Formula	Theory	Minimum distance across the interface d$_{min}$ [Å]	Interface dipole (ID) [eV]
Fm-3m Au(111) on P4/nmm LiOH(001)	r²SCAN+rVV10	2.54	0.963